DFT results

SiO2 on Si0.5Ge0.5(001) strained to Si, Si dangling bond (backed by two Si and one Ge, a centre of the Pb family) near the interface, 0.9 Å into the Si0.5Ge0.5 from interface 1 / HSE06 (remark: one site in one model) / net magnetic moment (spin only) in charge state 0: 1 μ_B / Si–Si bond length, the shortest bond of the Si atom, in charge state 0: 2.295 Å / IAO charge of the Si atom, charge state 0: -0.06 e / largest Hirshfeld atomic magnetic moment, on Si, in charge state 0: 0.56 μ_B
Si dangling-bond site (backing atoms Si, Si, O) with incorporated chlorine in the vicinity of the interface of Al2O3 with (001)-oriented Si, 0.6 Å above the lower Si(001)/Al2O3 interface, in the Si, interface 2 / HSE06 (remark: one site in one model) / net magnetic moment (spin only) in charge state 0: 0.00 μ_B / length of the shortest bond formed by the Cl atom, with Si, charge state 0: 2.146 Å / IAO charge of the Cl atom, charge state 0: -0.19 e
a Si vacancy near the interface of SiO2 on the polar faces of 4H-SiC, 3.8 Å into the 4H-SiC from interface 2, the C face, (000-1), of 4H-SiC against SiO2, at a site bonded to 4 C / HSE06 (remark: one site in one model) / net magnetic moment (spin only) in charge state -2: 2 μ_B / nearest C–C spacing across the vacancy for q = -2: 3.30 Å / largest Hirshfeld atomic magnetic moment, on C, in charge state -2: 0.55 μ_B
titanium atom replacing molybdenum next to a missing tellurium atom in a free-standing 2H-MoTe2 monolayer / HSE06 (remark: the spin is unsure; may be a broken-symmetry spin state; such sites, shapes and spins missed their lab check) / spin magnetic moment per supercell, charge state -1: 1 μ_B / spin magnetic moment per supercell, charge state -2: 0.0 μ_B
O vacancy with Mg in place of Hf beside it near the interface of amorphous HfO2 on amorphous InGaZnO4, distance from interface 1 into the amorphous HfO2: 0.0 Å / HSE06 (remark: one site in one model) / net magnetic moment (spin only) in charge state -2: 0.00 μ_B
a Si dangling bond (backed by two Si and one O) with P in place of the Si near the interface of SiO2 on Si(001), 1.3 Å into the Si from interface 1 / HSE06 (remark: one site in one model) / net magnetic moment (spin only) in charge state 0: 0.00 μ_B / length of the shortest bond formed by the P atom, with O, charge state 0: 1.636 Å / IAO charge of the P atom, charge state 0: 0.36 e
vacant O site near the junction of HfO2 with the (001) surface of Si, 3.8 Å inside amorphous HfO2 from interface 1 between HfO2 and the upper (001) surface of Si, 4-fold Hf-coordinated site / HSE06 (remark: one site in one model) / net magnetic moment (spin only) in charge state +2: 0.00 μ_B / nearest Hf–Hf spacing across the vacancy for q = +2: 3.67 Å
complex of one oxygen vacancy and added NH near the boundary between an amorphous SiO2 film and the underlying amorphous InGaZnO4 (atomistic model 2), distance from interface 2 into the amorphous InGaZnO4: 1.3 Å / HSE06 (remark: one site in one model) / net magnetic moment (spin only) in charge state +3: 1 μ_B / largest Hirshfeld atomic magnetic moment, on N, in charge state +3: 0.57 μ_B
an adatom of O on free-standing monolayer PdSe2 (pentagonal) / HSE06 (remark: such sites, shapes and spins missed their lab check) / spin magnetic moment per supercell, charge state +1: 1 μ_B / d_NN(O–Se), q = +1: 1.69 Å / vertical height of O above the outermost atomic layer of the monolayer, charge state +1: 0.86 Å / Bader (QTAIM) charge of the O atom, q = +1: -1.02 e / spin magnetic moment per supercell, charge state 0: 0.0 μ_B / d_NN(O–Se), q = 0: 1.70 Å
vacant O site near the junction of Si4O5N2 with the (001) surface of Si, 2-coordinated site (all Si) in amorphous Si4O5N2, 2.7 Å away from interface 2 / HSE06 (remark: one site in one model) / net magnetic moment (spin only) in charge state 0: 0.00 μ_B / nearest Si–Si spacing across the vacancy for q = 0: 2.55 Å
Zn_BV_N in an unsupported honeycomb BN monolayer (h-BN) / HSE06 (remark: such sites, shapes and spins missed their lab check) / spin magnetic moment per supercell, charge state +1: 1 μ_B / d_NN(Zn–N), q = +1: 1.86 Å / Bader (QTAIM) charge of the Zn atom, q = +1: 0.78 e / spin magnetic moment per supercell, charge state 0: 0.0 μ_B / d_NN(Zn–N), q = 0: 1.84 Å / Bader (QTAIM) charge of the Zn atom, q = 0: 0.76 e
Sc on Mo's site in free-standing monolayer 2H-MoS2 / HSE06 (remark: such sites, shapes and spins missed their lab check) / spin magnetic moment per supercell, charge state -2: 1 μ_B / d_NN(Sc–S), q = -2: 2.50 Å / Bader (QTAIM) charge of the Sc atom, q = -2: 1.71 e
Sb on In's site beside a vacancy of Se in free-standing monolayer InSe / HSE06 (remark: such sites, shapes and spins missed their lab check) / spin magnetic moment per supercell, charge state +2: 0.0 μ_B / d_NN(Sb–Se), q = +2: 2.59 Å / Bader (QTAIM) charge of the Sb atom, q = +2: 0.40 e / spin magnetic moment per supercell, charge state +1: 1 μ_B / d_NN(Sb–Se), q = +1: 2.60 Å / Bader (QTAIM) charge of the Sb atom, q = +1: 0.42 e
Ir on Pt's site beside a vacancy of Se in free-standing monolayer 1T-PtSe2 / HSE06 (remark: such sites, shapes and spins missed their lab check) / spin magnetic moment per supercell, charge state +1: 0.0 μ_B / d_NN(Ir–Se), q = +1: 2.39 Å / Bader (QTAIM) charge of the Ir atom, q = +1: 0.17 e / spin magnetic moment per supercell, charge state 0: 1 μ_B / d_NN(Ir–Se), q = 0: 2.40 Å / Bader (QTAIM) charge of the Ir atom, q = 0: 0.19 e
vacant O site near the interface of orthorhombic-phase Hf0.5Zr0.5O2(100) on amorphous SiO2, distance from interface 2 into o-Hf0.5Zr0.5O2: 5.7 Å, site bonded to 2 hafnium and 1 zirconium atoms / HSE06 (remark: one site in one model) / net magnetic moment (spin only) in charge state 0: 0.00 μ_B / shortest Hf-Zr internuclear distance across the vacancy with the defect in charge state 0: 3.43 Å
free-standing graphene with a six-atom hole (one ring), in a periodic sheet of 66 atoms / r2SCAN+rVV10 / total m_spin: 0.00 μ_B / size of the largest atomic moment that opposes the main one (in its PAW sphere): 0.58 μB / size of the largest atomic moment (in its PAW sphere): 0.58 μB / radius of the widest straight channel through the sheet (to the nuclei): 2.92 Å / out-of-plane buckling: 0.00 Å / largest displacement of an atom as the defect relaxes: 0.09 Å
Ru_i in a-Si:H ([H] = 10 at.%), charge state q = +2, lowest-energy site per supercell, averaged over supercells / r2SCAN (remark: a learned potential made the glass; charge or spin leaves the guest in some cells) / N↑ − N↓: 0 μ_B
Al_Ga-F complex near the a-Al2O3/a-InGaZnO4 interface, distance from interface 1 into the amorphous InGaZnO4: 6.3 Å / HSE06 (remark: one site in one model) / net magnetic moment (spin only) in charge state -1: 0.00 μ_B
O-deficient site (V_O) with added F close to the a-Al2O3/a-In3GaZn2O8 interface, distance from interface 1 into the amorphous Al2O3: 0.4 Å / HSE06 (remark: one site in one model) / net magnetic moment (spin only) in charge state +1: 0.00 μ_B / length of the shortest bond formed by the F atom, with Al, charge state +1: 1.737 Å / IAO charge of the F atom, charge state +1: -0.54 e
single oxygen vacancy flanked by 2 N that substitute for 2 O, near the interface of amorphous HfO2 on amorphous In2O3, distance from interface 1 into the amorphous In2O3: 0.6 Å / HSE06 (remark: one site in one model) / net magnetic moment (spin only) in charge state -1: 1 μ_B / largest Hirshfeld atomic magnetic moment, on N, in charge state -1: 0.82 μ_B
O DB with three Hf back bonds near the amorphous HfO2/monolayer MoS2 interface, distance from interface 2 into the amorphous HfO2: 1.5 Å / HSE06+D3(BJ) (remark: one site in one model) / net magnetic moment (spin only) in charge state -1: 0.00 μ_B / length of the shortest bond formed by the O atom, with Hf, charge state -1: 2.069 Å / IAO charge of the O atom, charge state -1: -0.82 e
an O vacancy near the interface of SiO2 on the polar faces of GaN, 2.7 Å into the amorphous SiO2 from interface 2, the N face, (000-1), of GaN against SiO2, at a site bonded to 2 Si / HSE06 (remark: one site in one model) / net magnetic moment (spin only) in charge state +2: 0.00 μ_B / nearest Si–Si spacing across the vacancy for q = +2: 4.54 Å
O-deficient site (V_O) with added N close to the a-HfO2/a-In3GaZn2O8 interface, distance from interface 2 into the amorphous HfO2: 0.0 Å / HSE06 (remark: one site in one model) / net magnetic moment (spin only) in charge state +4: 1 μ_B / length of the shortest bond formed by the N atom, with O, charge state +4: 1.314 Å / IAO charge of the N atom, charge state +4: 0.07 e / largest Hirshfeld atomic magnetic moment, on N, in charge state +4: 0.44 μ_B
interstitial oxygen near the interface between amorphous Al2O3 and the underlying amorphous InGaZn4O7, 7.0 Å into the amorphous InGaZn4O7 from interface 2, bonded to 1 In + 3 Zn at charge +2, bonded to 1 Ga + 2 In + 1 Zn at charge -2 / HSE06 (remark: one site in one model; the defect moves or rebonds away from this site) / net magnetic moment (spin only) in charge state -1: 1 μ_B / length of the shortest bond formed by the O atom, with Ga, charge state -1: 1.89 Å / IAO charge of the O atom, charge state -1: -0.94 e / largest Hirshfeld atomic magnetic moment, on O, in charge state -1: 0.76 μ_B
an N dangling bond (backed by three Ga) near the interface of Si3N4 on the polar faces of GaN, 1.0 Å into the GaN from interface 2, the N face, (000-1), of GaN against Si3N4 / HSE06 (remark: one site in one model) / net magnetic moment (spin only) in charge state 0: 1 μ_B / length of the shortest bond formed by the N atom, with Ga, charge state 0: 1.907 Å / IAO charge of the N atom, charge state 0: -0.60 e / largest Hirshfeld atomic magnetic moment, on N, in charge state 0: 0.71 μ_B
substitutional Cl on the S site of freestanding single-layer Janus MoSSe (2H phase) / HSE06 (remark: such sites, shapes and spins missed their lab check) / spin magnetic moment per supercell, charge state -1: 2 μ_B / d_NN(Cl–Mo), q = -1: 2.55 Å / Bader (QTAIM) charge of the Cl atom, q = -1: -0.57 e
In on Sn's site in free-standing monolayer 1T-SnSe2 / HSE06 (remark: such sites, shapes and spins missed their lab check) / spin magnetic moment per supercell, charge state 0: 1 μ_B / d_NN(In–Se), q = 0: 2.76 Å / Bader (QTAIM) charge of the In atom, q = 0: 1.22 e / spin magnetic moment per supercell, charge state -1: 0.0 μ_B / d_NN(In–Se), q = -1: 2.76 Å / Bader (QTAIM) charge of the In atom, q = -1: 1.26 e
lone Se atom on a substrate-free pristine SiO2 bilayer with a hexagonal lattice, permeation TS / rev-vdW-DF2 on r2SCAN+rVV10 geometries / total m_spin: 2 μ_B
O vacancy near the interfaces of HfO2 over SiO2 on Si(110), within the amorphous HfO2 layer, at a distance of 0.9 Å from its first boundary with SiO2 (interface 2), site with 3 nearest-neighbor Hf / HSE06 (remark: one site in one model) / net magnetic moment (spin only) in charge state +1: 1 μ_B / nearest Hf–Hf spacing across the vacancy for q = +1: 3.43 Å / largest Hirshfeld atomic magnetic moment, on Hf, in charge state +1: 0.34 μ_B
intralayer W interstitial in freestanding monolayer 2H-WSe2 under 2% biaxial compressive strain / HSE06 (remark: the same atoms are lower as another defect; such sites, shapes and spins missed their lab check) / spin magnetic moment per supercell, charge state +2: 0.0 μ_B / spin magnetic moment per supercell, charge state +1: 1 μ_B / spin magnetic moment per supercell, charge state 0: 0.0 μ_B / spin magnetic moment per supercell, charge state -1: 1 μ_B / spin magnetic moment per supercell, charge state -2: 0.0 μ_B
an As dangling bond (backed by two Ga) near the interface of Al2O3 on As-terminated GaAs(001), 0.7 Å into the GaAs from interface 1, the upper As-terminated (001) face of GaAs against Al2O3 / HSE06 (remark: one site in one model) / net magnetic moment (spin only) in charge state 0: 1 μ_B / length of the shortest bond formed by the As atom, with Ga, charge state 0: 2.442 Å / IAO charge of the As atom, charge state 0: -0.22 e / largest Hirshfeld atomic magnetic moment, on As, in charge state 0: 0.43 μ_B
one Se atom on unsupported defective graphene (single C vacancy), permeation TS / r2SCAN+rVV10 / total m_spin: 0.00 μ_B